Calculated properties

The initial uptake of tricarbonyl(2,3-dimethylbutadiene)ruthenium with no inhibitor on bare C54-TiSi2(001) versus methylated amorphous SiO2 (a model of SiOCH), with 2.8 Si-CH3 and 1.4 OH per nm² (precursor at 10 Pa) was studied in transition-state theory on optB88-vdW//r2SCAN+rVV10 (no better than guessing on published processes) (remark: r2SCAN+rVV10 missed its lab check on sticking probabilities; first steps on ideal surfaces, not a film's selectivity; one patch of a glass that a learned potential made; the slab has a lower form; the slab may have a lower form; this approach missed its lab check on selectivity; uptake on SiOCH may be too low; uptake on TiSi2(001) may be too high), where its log10 of the uptake rate on TiSi₂(001) over that on SiOCH at 150 °C equals 10.5.